Computed values

Calculations on a free-standing 2D crystal of aluminium nitride with GGA-PBEsol yield an electron affinity of 2.44 eV.
With GGA-PBEsol, we obtain for a free-standing 2D crystal of Bi₃SbSe₆ (in-plane uniaxial ε = +1%, ⊥ shortest lattice translation) an electron affinity of 5.15 eV.
With LDA, we obtain for a sheet of PtSSe (remark: doubtful) an electron affinity of 4.77 eV.
Calculations on a free-standing 2D crystal of MoSSe (both in-plane lattice constants changed by +1%) with GGA-PBEsol (remark: doubtful) yield an electron affinity of 3.93 eV.
With LDA, we obtain for a free-standing 2D crystal of WSeTe (uniaxial Δa/a_0 = +2.25%, with a the shortest lattice vector) (remark: doubtful) an electron affinity of 4.16 eV.
Calculations on a free-standing 2D crystal of magnesium dibromide with GGA-PBEsol yield an electron affinity of 2.93 eV.
With GGA-PBEsol, we obtain for a free-standing 2D crystal of ordered W₀.₅Mo₀.₅Te₂ an electron affinity of 3.68 eV.
Calculations on a free-standing 2D crystal of tin(II) oxide (+4% in-plane uniaxial strain perpendicular to the shortest lattice vector, other dimensions fixed) with rSCAN (remark: doubtful: it relaxed to a cell whose proportions differ from the given one's by over 8%) yield an electron affinity of 2.78 eV.